Calculated properties

At the DFT-r2SCAN level, TaMoN2 (space group P63/mmc, #194) shows a calculated VBM–CBM gap of 0.00 eV.